With r2SCAN, we obtain for La₂MgPd₃Ga₄ in P4̄m2, #115 an E_f of -0.77 eV atom⁻¹.
Calculations on Tl2BaPaF8 in I-4m2 with r2SCAN yield an E_f of -3.42 eV atom⁻¹.